DFT results

Ta4Pd3Au (Pm); DFT (r2SCAN); mean distance between the tantalum site and the 7 closest atoms: 2.783 Å